[ωB97M-V with measured sublimation enthalpies] reaction Ni(Me-amd)2(g) + 4 NH3(g) → Ni(s) + 8 HCN(g) + 11 H2(g), Me-amd: N,N'-dimethylacetamidinate (remark: this method missed its lab check): reaction enthalpy at 298 K = 12.16 eV